Simulation summary

formula & space group & case & functional & result & expt. \\
\hline
RbDySe2 & R-3m & - & r2SCAN & calculated density 5.51 g/cc; E_hull (compound itself excluded from the hull) -186 meV per atom & - \\
SrCu3O4 & Cmmm, #65 & - & r2SCAN+rVV10 & calculated density 5.46 g/cc; E_coh 4.58 eV atom⁻¹ & - \\
TiRh2Be & P4/mmm, #123 & - & r2SCAN & calculated density 8.57 g/cc; E_hull (compound itself excluded from the hull) 47 meV per atom; E_coh 5.65 eV atom⁻¹; DOS(E_F) 0.27 per eV per atom & - \\
ZrCo2Be & Fm-3m, #225 & - & PBE & calculated density 7.21 g/cc; E_hull (compound itself excluded from the hull) 84 meV per atom; E_coh 5.23 eV atom⁻¹; DOS(E_F) 0.28 per eV per atom & - \\
Y2Co3 & Immm, #71 & - & PBE & calculated density 6.66 g/cc; E_hull (compound itself excluded from the hull) 13 meV per atom; E_coh 4.87 eV atom⁻¹; DOS(E_F) 0.95 per eV per atom & - \\
Fe3TiO6 & R3, #146 & - & r2SCAN & calculated density 5.10 g/cc; E_hull (compound itself excluded from the hull) 31 meV per atom; E_coh 5.69 eV atom⁻¹ & - \\
Y2Rh3Ge & R-3m, #166 & - & r2SCAN & calculated density 8.77 g/cc; E_hull (compound itself excluded from the hull) -13 meV per atom; E_coh 5.67 eV atom⁻¹; DOS(E_F) 0.53 per eV per atom & - \\
CsSr2TcO6 & I-4, #82 & - & r2SCAN & calculated density 5.36 g/cc; E_coh 4.99 eV atom⁻¹ & - \\
BaCO3 & R3m, #160 & - & r2SCAN+rVV10 & calculated density 4.55 g/cc; E_hull (compound itself excluded from the hull) 18 meV per atom; E_coh 6.17 eV atom⁻¹ & BaCO3 (Pnma): density 4.3 g/cm³ (288 K) \\
RbBi2IF6 & C2/m, #12 & - & r2SCAN+rVV10 & calculated density 6.62 g/cc; E_coh 3.73 eV atom⁻¹ & - \\
Cs2KLiBr4 & P2_12_12, #18 & - & r2SCAN+rVV10 & calculated density 3.69 g/cc; E_coh 3.17 eV atom⁻¹ & - \\
CsAgTiF7 & Cmcm, #63 & - & r2SCAN+U & calculated density 4.05 g/cc; E_hull (compound itself excluded from the hull) 57 meV per atom & - \\
AlSi3C4H & P-3m1, #164 & - & r2SCAN & calculated density 2.83 g/cc; E_hull (compound itself excluded from the hull) 86 meV per atom; E_coh 5.79 eV atom⁻¹ & - \\
GdAuSi & P-6m2, #187 & - & r2SCAN & calculated density 9.95 g/cc; E_hull (compound itself excluded from the hull) 11 meV per atom; E_coh 4.91 eV atom⁻¹; DOS(E_F) 0.39 per eV per atom & - \\
MnRuBr6 & P312 & - & r2SCAN+U+rVV10 & calculated density 4.81 g/cc; E_hull (compound itself excluded from the hull) 6 meV per atom; DOS(E_F) 0.43 per eV per atom & - \\
TlAuTe & P6_3/mmc, #194 & NSP calculation & r2SCAN & calculated density 9.65 g/cc; E_coh 2.83 eV atom⁻¹; DOS(E_F) 0.026 per eV per atom & - \\
SrVHO2 & P4/mmm, #123 & - & r2SCAN & calculated density 5.04 g/cc; E_hull (compound itself excluded from the hull) -46 meV per atom; E_coh 5.18 eV atom⁻¹ & - \\
BaYCuCoO5 & P4mm, #99 & - & r2SCAN & calculated density 6.28 g/cc; E_hull (compound itself excluded from the hull) 16 meV per atom; E_coh 5.51 eV atom⁻¹ & - \\
LaFe3CoB4 & Pc, #7 & - & r2SCAN & calculated density 6.94 g/cc; E_hull (compound itself excluded from the hull) 117 meV per atom; E_coh 5.55 eV atom⁻¹; DOS(E_F) 0.47 per eV per atom & - \\
Mn2Ni4ZnAl & P4/mmm, #123 & - & r2SCAN & calculated density 7.59 g/cc; E_hull (compound itself excluded from the hull) 1 meV per atom; E_coh 4.16 eV atom⁻¹; DOS(E_F) 0.57 per eV per atom & - \\
Mn6OsIr6 & I4mm & - & r2SCAN & calculated density 15.67 g/cc; E_hull (compound itself excluded from the hull) 42 meV per atom; E_coh 5.80 eV atom⁻¹; DOS(E_F) 0.56 per eV per atom & - \\
Ba2SnI6 & P-3m1 & - & r2SCAN+rVV10 & calculated density 4.49 g/cc; E_hull (compound itself excluded from the hull) 97 meV per atom; E_coh 3.32 eV atom⁻¹ & - \\
Rb2CoO3 & Cmcm, #63 & - & r2SCAN & calculated density 3.88 g/cc; E_hull (compound itself excluded from the hull) 26 meV per atom; E_coh 3.91 eV atom⁻¹ & - \\
ZrO2 & C2/m, #12 & - & PBEsol & calculated density 4.64 g/cc & ZrO2 (phase not stated): density 5.68 g/cm³ (powder, 298 K) \\
BaMn3O6 & C2/m, #12 & - & r2SCAN & calculated density 5.75 g/cc; E_hull (compound itself excluded from the hull) 42 meV per atom; E_coh 5.18 eV atom⁻¹; DOS(E_F) 0.15 per eV per atom & - \\
NaSe & Amm2, #38 & - & r2SCAN & calculated density 3.25 g/cc; E_hull (compound itself excluded from the hull) 20 meV per atom; E_coh 2.78 eV atom⁻¹ & NaSe (Li2O2 type, P63/mmc): density 3.35 g/cm³ \\
Tl2AgAsSe4 & I-42m, #121 & - & r2SCAN+rVV10 & calculated density 7.06 g/cc; E_hull (compound itself excluded from the hull) 16 meV per atom; E_coh 2.97 eV atom⁻¹ & - \\
Fe4Ni & R-3m, #166 & - & r2SCAN & calculated density 8.04 g/cc; E_hull (compound itself excluded from the hull) 22 meV per atom; E_coh 4.70 eV atom⁻¹; DOS(E_F) 0.60 per eV per atom & - \\
Cr2TiO6 & P4_2/mnm, #136 & - & r2SCAN+U & calculated density 4.66 g/cc; E_hull (compound itself excluded from the hull) 51 meV per atom; DOS(E_F) 0.19 per eV per atom & - \\
RbBrCl & I4/mmm, #139 & - & r2SCAN+rVV10 & calculated density 3.15 g/cc; E_hull (compound itself excluded from the hull) 8 meV per atom; E_coh 2.74 eV atom⁻¹ & - \\
Mg2Zn3Si & P6_3/mmc, #194 & - & r2SCAN & calculated density 4.64 g/cc; E_hull (compound itself excluded from the hull) 123 meV per atom; E_coh 2.11 eV atom⁻¹; DOS(E_F) 0.30 per eV per atom & - \\
AgAuS & Pbcm, #57 & - & PBEsol & calculated density 7.98 g/cc & AgAuS (petrovskaite): density 9.44 g/cm³ (X-ray density) \\